[r2SCAN+rVV10] SiO2 (amorphous, OH surface density 4.1/nm²), etch step (*O)SiCl3 + HCl(g) → *OH + SiCl4(g) (HCl breaking the last Si-O back bond; once the site has reacted with 2 HCl), cleavage of the 1.61 Å bond of the Si initially coordinated by O at 1.61 Å and Cl at 2.01, 2.03 and 2.04 Å, cell area 1.45 nm² (remark: not checked against measurements; one patch of a glass that a learned potential made; one site of one small amorphous model; the surface is metastable, as it has a lower form): ΔE_ads prior to reaction (< 0 when bound) = -0.33 eV, energy of the separated products relative to the separated reactants = 0.25 eV